| compound | symmetry | system | functional | remark | result |
|---|---|---|---|---|---|
| Ni₂LaCaSi₄ | Amm2, No. 38 | (100) biaxial strain, ε = +1% | GGA-PBEsol | - | density of states N(E) averaged over approximately E_F ± 0.2 eV 0.424 states/eV per atom; strain energy per atom 2.037 meV per atom; mean in-plane stress (negative in compression) 1.916 GPa |
| Mg₂SeS | P3m1, No. 156 | (2,2) superlattice | GGA-PBEsol | - | Tr(κ_L)/3 at 300 K 10.26 W m-1 K-1; κ_L perpendicular to c at 300 K 12.42 W m-1 K-1; κ_L along the c axis at 300 K 5.940 W m-1 K-1; average κ_L at 300 K (isotopically pure) 10.71 W m-1 K-1 |
| Nb₂SrBa₃O₉ | P3̄m1, No. 164 | uniaxial strain ε = +1% along [112̄0] | r²SCAN | - | unit cell dimension a 5.965 Å; c 7.604 Å; calculated density 5.843 g cm⁻³; avg. NN distance r_NN 2.172 Å; minimum first-shell distance around Sr 2.387 Å; distance from Sr to its farthest first-shell neighbor 2.398 Å |
| GaInLi₂Se₄ | I4̄2m, No. 121 | - | rMS-RPBEl | - | computed E_g (direct) 1.595 eV |
| InAsO₄ | Cmcm, No. 63 | - | WC | - | lowest Γ-point phonon frequency excluding acoustic modes (imaginary reported as negative) 71.79 cm-1 |
| 2H-WTe2 | P63/mmc | +2.4% biaxial strain in the (0001) plane, other dimensions held | r2SCAN+rVV10 | without LO-TO splitting | top zone-centre optical mode 242 cm-1 |
| hR24-WB₃ | - | - | GGA-PBEsol | - | density of states N(E) averaged over approximately E_F ± 0.2 eV 0.101 states/eV per atom; G_Hill 247.5 GPa; Young's modulus (Voigt–Reuss–Hill average) 582.7 GPa; elastic stiffness coefficient c11 652.5 GPa; elastic stiffness coefficient c12 109.7 GPa; elastic stiffness coefficient c13 179.7 GPa |
| C₂GeSi₇ | Imm2, No. 44 | - | DFT-LDA | - | density of states N(E) averaged over approximately E_F ± 0.2 eV 0.069 states/eV per atom |
| ZrAg₃F₇ | Cm, No. 8 | - | r²SCAN | - | lowest Γ-point phonon frequency excluding acoustic modes (imaginary reported as negative) 19.48 cm-1; average ε_∞ 2.948; static refractive index n(0) averaged over directions 1.717 |
| GaNa₄I₂Cl₃ | Cm, No. 8 | - | r²SCAN | - | electron effective mass 0.95 m₀ |
| KRb₃Fr₂H₆ | Cm, No. 8 | - | r²SCAN | - | low-frequency dielectric constant 8.8 |
| GaAl2N3 | Imm2 | - | PET-OMat-S (machine-learned potential) | - | formation energy from the elements -1.14 eV atom⁻¹ |
| Bi₂IrLiO₆ | R3, No. 146 | (112̄0) biaxial strain, ε = -2.4% | optB86b-vdW | - | density of states N(E) averaged over approximately E_F ± 0.2 eV 0.474 states/eV per atom |
| Cd2SnSiBi4 | I-42m | - | GGA-PBEsol | without LO-TO splitting | top zone-centre optical mode 293 cm-1 |
| TlCdCsCl₆ | P312, No. 149 | (0001) biaxial strain, ε = -1.5% | r²SCAN | - | lattice strain perpendicular to the (0001) planes 1.941 % |
| Be₂KCsBr₆ | Cm, No. 8 | (100) biaxial strain, ε = -1.5% | r²SCAN | without LO-TO splitting | top zone-centre optical mode 546 cm-1 |